Calculated properties

Formula; Space group; Case; Theory; Remark; Result
MgZnO2; Pmc21; Ir on Mg's site, an ordered alloy; DFT-HSE06; -; "zero-phonon transition energy for electron capture by the q = +2 defect 2.16 eV; Franck–Condon shift for electron capture at charge +2 1.19 eV; mean phonon energy of the q → q − 1 electron-capture transition with q = +2 79 meV; lower-bound estimate of the Huang–Rhys parameter S for electron trapping in charge state +2 15.1; classical barrier height Eb for radiationless electron capture at defect charge +2 0.20 eV; peak emission energy Eem for electron capture at charge +2 (if radiative) 0.97 eV"
stibnite Sb2S3; Pnma; vanadium (V, which isn't a vacancy) on Sb's site, on the 4c site with 5 S neighbours at a mean 2.70 Å; DFT-HSE06; this method missed its lab check on levels; "zero-phonon line (ZPL) for hole capture at q = -1 0.93 eV; lattice relaxation energy for hole capture by the -1 charge state 0.40 eV; average phonon energy for hole capture in charge state -1 31 meV; lower-bound estimate of the Huang–Rhys parameter S for hole trapping in charge state -1 13.0; classical nonradiative hole-trapping barrier (defect charge -1 before capture) 0.17 eV; PL band maximum ħω_max for radiative capture of a VBM hole in charge state -1 0.52 eV"
Ge4SSe3; P-1; Al at the Ge position, ordered alloy, host site 2i (neighbors: 1 × S, 2 × Se, ⟨d⟩ = 2.53 Å); DFT-HSE06; "a charge may not be stable; not checked against measurements"; "zero-phonon line (ZPL) for hole capture at q = -1 0.73 eV; lattice relaxation energy for hole capture by the -1 charge state 0.45 eV; average phonon energy for hole capture in charge state -1 16 meV; lower-bound estimate of the Huang–Rhys parameter S for hole trapping in charge state -1 28.5; classical nonradiative hole-trapping barrier (defect charge -1 before capture) 0.04 eV"